Simulation summary

OH-terminated α-Al2O3(0001) with 15.3 bridging OH nm⁻², band of the Mo-F stretch of F bonded to Mo (the lower in wavenumber of 2 such; one mode per cell) at the reacting site after the step O-H* + MoF6 → O-MoF5* + HF, cell area 1.4 nm² by PBEsol (remark: such values missed their lab check in r2SCAN+rVV10; the product may have lower forms; less sure, as it couples to atoms that were held) -> band position (harmonic approximation) 560 cm^-1
alpha-cristobalite SiO2 (101) surface carrying 4.9 × 10¹⁴ single silanols/cm², band of the antisymmetric Si-O stretch of O bonded to two Si and Y (one mode per cell) at the reacting site after the step Y-O-H* + HfCl4 → Y-O-HfCl3* + HCl (earlier: YCp3 binds at O-H and loses Cp as CpH, then H2O replaces the grafted group's Cp with OH, releasing CpH (twice)), cell area 1.6 nm² by PBEsol (remark: such values missed their lab check in r2SCAN+rVV10; another conformer than in r2SCAN+rVV10; one OH had gained or lost an atom beforehand, which the equation doesn't show; the product may have lower forms) -> band position (harmonic approximation) 1006 cm^-1
monoclinic zirconium oxide [P2_1/c], C_O–Sr_Zr pair, charge -2, at a 4-fold site of O, C1 symmetry, local vibrational mode: the only one, an asymmetric Zr-C-Zr stretch by r2SCAN (remark: its lab check passed, but had no case like this; the structure may be metastable in r2SCAN) -> harmonic wavenumber ν̃ 877 cm^-1, vibrational frequency in the harmonic approximation with the defect's C labelled as ¹³C rather than ¹²C 850 cm^-1
β-Si3N4(0001) covered with NH2 (6.0 nm⁻²) and NH (6.0 nm⁻²), band of the skeletal bend at C bonded to three C and N (mixed with the skeletal bend at Mo bonded to four N; rock of CH3 bonded to C; one mode per cell) at the reacting site after the step N-H* + Mo(NtBu)2(NMe2)2 → N-Mo(NtBu)2(NMe2)* + HNMe2, cell area 1.5 nm² by r2SCAN+rVV10 (remark: such values missed their lab check in r2SCAN+rVV10; the product may have lower forms) -> band position (harmonic approximation) 466 cm^-1, ν̃_harm with H replaced by ²H 414 cm^-1
InP (indium(III) phosphide), P_In–P_In pair, charge +2, Cs symmetry, local vibrational mode: the 2nd highest of 12 found about its light atoms, shared by the defect's P and P by r2SCAN (remark: the defect has a further local mode, which wasn't calculated; further local modes may be missing; may depend on the cell's size and k-points) -> harmonic wavenumber ν̃ 386 cm^-1
amorphous InGaZnO4 with 6.9 OH per nm², gain peak (mostly the rock of CH3 bonded to C) in the infrared difference spectrum (after less before, reacting groups only, field normal to the surface, 20 cm-1 line width) of the step O-AlMe(OiPr)* + H2O → O-Al(OH)(OiPr)* + CH4 (earlier: AlMe2(OiPr) monomer binds at O-H and loses Me as CH4), 1.2 nm² cell by r2SCAN+rVV10 (remark: such values missed their lab check in r2SCAN+rVV10; one small patch, and a learned potential made the glass; the product may have lower forms) -> band position (harmonic approximation) 1124 cm^-1
Si(111), with one OH on each top Si atom, band of the symmetric Si-O stretch of O bonded to two Si (mixed with the symmetric Si-C stretch of CH3 bonded to Si; one mode per cell) at the reacting site after the step O-H* + SiMe3(NMe2) → O-SiMe3* + HNMe2, 1.2 nm² cell by r2SCAN+rVV10 (remark: an idealized termination; the product may have lower forms) -> band position (harmonic approximation) 523 cm^-1, ν̃_harm with H replaced by ²H 493 cm^-1
HfO2 [Pca21], C on O's site next to N on O's site, charge -1, at a 4-fold site of O, C1 symmetry, local vibrational mode: the only one, mainly a stretch of Hf-C by RPBE at r2SCAN's lattice (remark: its lab check passed, but had no case like this; may lie within the host's longitudinal optical band) -> harmonic wavenumber ν̃ 797 cm^-1
cubic Y2O3 [Ia-3], interstitial H next to interstitial O, charge -1, C1 symmetry, local vibrational mode: the highest of 5, mainly a stretch of O-H by r2SCAN (remark: rough, as the stretch pulls hard on its neighbours) -> harmonic wavenumber ν̃ 2781 cm^-1, harmonic frequency with the defect's H replaced by D 2042 cm^-1, harmonic LVM frequency with the defect's ¹⁶O replaced by ¹⁸O 2769 cm^-1
adsorbate-free Ir(111), band of the Ir-C stretch of CH2 bonded to C and Ir (mixed with the skeletal bend at CH2 bonded to two C; one mode per cell) at the reacting site after the step Ru(EtCp)2 → C14H17Ru* + H* (Ru(EtCp)2 dissociates at a C-H bond of an ethyl's CH3), cell area 1.0 nm² by r2SCAN+rVV10 (remark: such values missed their lab check in r2SCAN+rVV10; the product may have lower forms) -> band position (harmonic approximation) 477 cm^-1, ν̃_harm with H replaced by ²H 438 cm^-1
adsorbate-free Ru(0001), band of the symmetric C-H stretch of CH2 bonded to N and Ru (mixed with the symmetric C-H stretch of CH3 bonded to N; one mode per cell) at the reacting site after the step NMe2* → MeN=CH2* + H* (earlier: NMe2 is adsorbed alone), cell area 1.0 nm² by PBEsol (remark: such values missed their lab check in r2SCAN+rVV10; the product may have lower forms) -> band position (harmonic approximation) 2873 cm^-1
c-indium sesquioxide, Mo_In–O_i pair, charge +1, C1 symmetry, local vibrational mode: the 3rd highest of 6, mostly of atoms other than the defect's O by r2SCAN (remark: its lab check passed, but had no case like this) -> harmonic wavenumber ν̃ 677 cm^-1, harmonic LVM frequency with the defect's ¹⁶O replaced by ¹⁸O 676 cm^-1
GaN (gallium(III) nitride), Be_Ga–F_N pair, charge -1, C1 but nearly Cs symmetry, local vibrational mode: the highest of 4 by r2SCAN (remark: may lie within the host's longitudinal optical band) -> harmonic wavenumber ν̃ 754 cm^-1
adsorbate-free Mo(110), band of the symmetric Mo-F stretch of F bonded to three Mo (2 modes per cell) at the reacting site before the step WF4* → WF3* + F* (earlier: WF6 dissociates at its bond to F, then the fragment gives F to the face), cell area 1.1 nm² by rev-vdW-DF2 (remark: such values missed their lab check in r2SCAN+rVV10) -> intensity-weighted ⟨ν̃_harm⟩ 402 cm^-1
GaAs (gallium(III) arsenide), Be_Ga–V_Ga pair, charge -1, Cs symmetry, local vibrational mode: the highest of 3 by PBEsol at r2SCAN's lattice (remark: the ground state's spin is unsure) -> harmonic vibrational frequency (64-site supercell, single k-point) 449 cm^-1
bare Rh(111), band of the C-C stretch of CH bonded to two C and Rh (mixed with the skeletal bend at Rh bonded to two C and 9 Rh; the lower in wavenumber of 2 such; one mode per cell) at the reacting site before the step C5H5* + H* → CpH (earlier: CpH dissociates at a bond to H), 1.0 nm² cell by r2SCAN+rVV10 (remark: such values missed their lab check in r2SCAN+rVV10) -> band position (harmonic approximation) 995 cm^-1, ν̃_harm with H replaced by ²H 957 cm^-1